Simulation summary

Task: estimate the HSE06 result for a defect pair of germanium replacing silicon and germanium replacing silicon in β-silicon nitride (charge -1, spin 1/2, about C1 symmetry) (remark: this charge is never the stable one).
Answer: total spin population on the Ge atoms 0.35 electrons, total spin population on the N atoms 0.49 electrons and total spin population on the Si atoms 0.16 electrons

Q: What does PBEsol on HSE06 geometries give for a defect pair of germanium replacing silicon and an interstitial potassium atom in α-quartz silica (P3$_{2}$21) (charge 0, spin 1/2, about C1 symmetry) (remark: this charge is never the stable one)?
A: The total spin population on the Ge atoms is 0.46 electrons, the total spin population on the K atoms is 0.00 electrons, the total spin population on the O atoms is 0.51 electrons and the total spin population on the Si atoms is 0.02 electrons.

Task: estimate the PBEsol on HSE06 geometries result for vanadium replacing germanium in rutile germanium dioxide (charge -1, spin 1, about D2h symmetry).
Answer: total spin population on the Ge atoms 0.08 electrons, total spin population on the O atoms 0.20 electrons and total spin population on the V atoms 1.72 electrons

Q: What does PBEsol on HSE06 geometries give for a sulfur-vacancy complex in diamond-cubic germanium (Fd$\bar{3}$m) (at the measured lattice, charge +1, spin 1/2, about Cs symmetry) (remark: probably depends on the cell's size; sensitive to the k-mesh)?
A: The total spin population on the Ge atoms is 0.99 electrons and the total spin population on the S atoms is 0.01 electrons.

Task: estimate the r2SCAN on HSE06 geometries result for a defect pair of germanium replacing yttrium and hafnium replacing yttrium in bixbyite yttrium oxide (charge -1, spin 1/2, on the Y site with 6 O at a mean 2.28 Å and the Y site with 6 O at a mean 2.28 Å, about C1 symmetry).
Answer: total spin population on the Ge atoms 0.53 electrons, total spin population on the Hf atoms 0.00 electrons, total spin population on the O atoms 0.30 electrons and total spin population on the Y atoms 0.17 electrons